Q: What does PBE+D3(BJ) give for 1T-TiSe2?
A: The density of states within about 0.4 eV of the Fermi level is 0.326 states/eV per atom.

Task: estimate the PW91 result for the tetragonal La2NiS4 (100) surface in I4/mmm (4.7-Å-thick slab) (remark: doubtful: it includes the strain energy of another functional's geometry).
Answer: surface energy 0.44 J/m2

Task: estimate the DFT (PBE) result for Br_Se in a sheet of ordered GaSe0.5S0.5 (substituted fraction x = 1/8).
Answer: calculated gap between filled and empty levels 0.000 eV

Q: What does rev-vdW-DF2 give for a freestanding sheet of Mo3ReS8?
A: The density of states within about 0.4 eV of the Fermi level is 0.290 states/eV per atom.